Computed values

We ran DFT-r2SCAN on a PdAu4In2(110) slab (Cmmm) (terminated by a half-occupied layer of Au over AuIn) and found that its outward displacement of the outermost Au atoms relative to the slab centre is -0.39 Å.
When a C9H7BrCuN3O2(110) slab (P-1) (terminated by CuH over H) is calculated with r2SCAN+rVV10, the outward displacement of the outermost Cu atoms relative to the slab centre is -0.80 Å and the outward displacement of the outermost H atoms relative to the slab centre is -0.23 Å.
When a monoclinic wolframite-type cupric tungstate(110) slab (P2/c) (terminated by O over O) is calculated with DFT-r2SCAN, the outward displacement of the outermost O atoms relative to the slab centre is -0.05 Å.
When an Ag2GeTeS2(100) slab (Imm2) (terminated by Ag2GeTeS2 over Ag2GeTeS2) is calculated with r2SCAN+rVV10, the outward displacement of the outermost Ag atoms relative to the slab centre is -0.79 Å, the outward displacement of the outermost Ge atoms relative to the slab centre is -0.44 Å, the outward displacement of the outermost Te atoms relative to the slab centre is 0.15 Å and the outward displacement of the outermost S atoms relative to the slab centre is 0.27 Å.